DFT results

CaAu₄Zn₂Ga (R3̄m) | DFT (r2SCAN) | average Bader charge of Ca: 1.46 e | average Bader charge of Au: -0.77 e | average Bader charge of Zn: 0.45 e | average Bader charge of Ga: 0.71 e
YMgPtAg (F4̄3m) | DFT (r2SCAN) | bulk elastic modulus: 94 GPa
NaInThBr₆ (P3̄1c) | r2SCAN+rVV10 | principal EFG component Vzz at the Br site: 7.80 ×10²¹ V/m² | asymmetry parameter η of the Br EFG tensor: 0.75 | modulus of the bromine nuclear quadrupole coupling e²Qq/h: 58.2 MHz | highest Br NQR frequency: 31.7 MHz
K₃Pu(BO₃)₂ (C2/m) | DFT (r2SCAN) | me* (DOS): 3.1 m_e | conduction-band effective DOS at 300 K: 1.3e+20 cm⁻³ | separation between the lowest conduction band and the next one of the same spin: 0.09 eV | separation between the spin-up and spin-down conduction band minima: 0.31 eV | effective hole mass for density of states calculations: 24 m_e | effective density of states in the valence band at 300 K: 3e+21 cm⁻³
Rh₂AgGa₂ (P4/mbm) | DFT (r2SCAN) | average Bader charge of Rh: -0.57 e | average Bader charge of Ag: 0.07 e | average Bader charge of Ga: 0.54 e
Cr₈P₅ (Amm2) | DFT (r2SCAN) | cell volume per atom: 13.6 A^3/atom
Fe₅Co₆Ge (Immm) | DFT (r2SCAN) | cell volume per atom: 11.5 A^3/atom
CaLaRh₄Sn₂ (P6̄m2) | DFT (r2SCAN) | heat of formation: -0.65 eV atom⁻¹
PbMnI4 (C2/m) | r2SCAN+U+rVV10 | effective mass of electrons in the layer plane: 0.39 m_e | me* (DOS): 1.4 m_e | conduction-band effective DOS at 300 K: 4.3e+19 cm⁻³ | separation between the lowest conduction band and the next one of the same spin: 0.02 eV | effective hole mass: 0.84 m_e | effective mass of holes within the layers: 0.71 m_e
Ba2SrTeO6 (C2/m) | DFT (r2SCAN) | bandgap (r2SCAN, SOC not included): 4.25 eV
Cr₂Fe₃Ge₂ (R3m) | DFT (r2SCAN) (remark: metallic, and in good metals electrons carry most of the heat) | ratio of bulk to shear moduli (K/G): 2.07 | longitudinal sound velocity vL: 5.07 km/s | speed of sound (transverse waves): 2.75 km/s | mean sound speed: 3.07 km/s | θ_Debye: 385 K | κph,min: 1.0 W/m·K
Ti2MnPd9 (P4/mmm) | DFT (r2SCAN) | plasma frequency: 3.57 eV | rms electron group velocity at EF: 4.08 ×10⁵ m/s | interconnect figure of merit ρλ: 18.5 ×10⁻¹⁶ Ω m² | minimum plasma frequency: 2.61 eV | maximum Drude plasma frequency: 3.96 eV | ρλ along the most favorable axis: 15.7 ×10⁻¹⁶ Ω m²